With transition-state theory on rev-vdW-DF2//r²SCAN+rVV10, we obtain for the etch step (*Ge)(*GeH)2GeCl + HF(g) → (*Ge)(*GeH)GeClF + *GeH2 (HF breaking the Ge-Ge chain bond) on Ge(110) with a monolayer of H (one on each outermost Ge atom) (1.36 nm² supercell) (remark: r2SCAN+rVV10 missed its lab check on barriers) a log10 of the rate of crossing the barrier in s⁻¹ (from the gas at 1 Torr, per free site, 25 °C) of -27.8, a log10 of the rate of crossing the barrier in s⁻¹ (from the gas at 1 Torr, per free site, 250 °C) of -14.5, a log10 of the rate of crossing the barrier in s⁻¹ (from the gas at 1 Torr, per free site, 600 °C) of -7.3, a log10 of the rate constant of crossing the barrier in s⁻¹ (from the adsorbed state, 25 °C) of -23.1, a log10 of the rate constant of crossing the barrier in s⁻¹ (from the adsorbed state, 250 °C) of -7.9 and a log10 of the rate constant of crossing the barrier in s⁻¹ (from the adsorbed state, 600 °C) of 0.2.
Calculations on the etch step (*O)SiF3 + H(g) → *O• + SiHF3(g) (H• breaking the last Si-O back bond, from the Si side; once the site has reacted with 1 HF) on (0001)-oriented α-quartz (SiO2) with 9.7 × 10¹⁴ geminal surface hydroxyls per cm² (1.44 nm² supercell) with transition-state theory on HSE06-D3(BJ)//r²SCAN+rVV10 with a ωB97M-V cluster correction (remark: r2SCAN+rVV10 missed its lab check on barriers; a lower path may exist; semilocal DFT tends to lower or remove radicals' barriers; the products lie above the transition state) yield a log10 of the rate of crossing the barrier in s⁻¹ (from the gas at 1 Torr, per free site, 25 °C) of -29.1, a log10 of the rate of crossing the barrier in s⁻¹ (from the gas at 1 Torr, per free site, 250 °C) of -14.5 and a log10 of the rate of crossing the barrier in s⁻¹ (from the gas at 1 Torr, per free site, 600 °C) of -6.7.
With transition-state theory on HSE06-D3(BJ)//r²SCAN+rVV10, we obtain for the etch step (*Si)(*SiH)2Si(CH3) + HF(g) → (*Si)(*SiH)SiF(CH3) + *SiH2 (HF breaking the Si-Si chain bond) on Si(110) with a monolayer of H (one on each outermost Si atom) (1.25 nm² supercell) (remark: r2SCAN+rVV10 missed its lab check on barriers) a log10 of the rate of crossing the barrier in s⁻¹ (from the gas at 1 Torr, per free site, 25 °C) of -31.6, a log10 of the rate of crossing the barrier in s⁻¹ (from the gas at 1 Torr, per free site, 250 °C) of -17.0, a log10 of the rate of crossing the barrier in s⁻¹ (from the gas at 1 Torr, per free site, 600 °C) of -9.2 and a log10 of the rate constant of crossing the barrier in s⁻¹ (from the adsorbed state, 25 °C) of -24.9.